Computed values

- monoclinic As2Se3 [No. 12], zirconium-for-arsenic substitution, 4i lattice site, nearest-neighbour shell of 6 Se atoms, mean separation 2.68 Å: HSE06 hybrid DFT d_min(Zr–Se), q = +1 2.61 angstrom, Zr displacement from the ideal lattice site, charge state +1 0.11 angstrom, d_min(Zr–Se), q = -1 2.57 angstrom, Zr displacement from the ideal lattice site, charge state -1 0.15 angstrom